DFT results

SrCaSn2O6 (P4/mmm, tetragonal)
functional: PBE
conduction-band effective mass: 0.19 m_e